First-principles data

Formula, Space group, Case, Theory, Remark, net magnetic moment μ [μ_B/atom]
TiFe2Rh, F-43m, "(110) surface, 4.2 Å film", r2SCAN, doubtful, 1.17
ScFeGe, I4/mmm, "(100) surface, 7.8 Å film", HSE06, -, 0.71